Simulation summary

## CaNbVO6 (Cm)
HSE06 hybrid DFT results
remark: doubtful: the cell and its end members may not have kept one structure
ΔH_mix relative to CaV2O6 (C2/m) and CaNb2O6 (C2/m): 34.20 meV atom⁻¹

## Ag2ZnSn (Cmmm)
DFT (PBEsol) results
remark: without LO-TO splitting
highest phonon wavenumber at q = 0 (without LO–TO splitting): 164 cm⁻¹

## YMoN3 (Pmc21)
r2SCAN meta-GGA results
mean atomic volume: 13.0 Å³/atom

## Sb3AlN3P (P3m1), in the unit cell of In3AlN3P
r2SCAN+SOC results
density of states within about 0.2 eV of the Fermi energy: 0.321 states/eV per atom

## C2INO (P-1)
r2SCAN+D3(BJ) results
effective mass of electrons: 4.04 m₀

## Zr2AgAl3 (R-3m)
r2SCAN meta-GGA results
ρλ product along [001]: 20.92 10⁻¹⁶ Ω m²

## LiYS2 (P-3m1)
DFT-LDA results
remark: without LO-TO splitting
highest phonon wavenumber at q = 0 (without LO–TO splitting): 401 cm⁻¹

## TaPtGa (F-43m), +2% uniaxial strain along [110]
HSE06 hybrid DFT results
theoretical band gap: 1.53 eV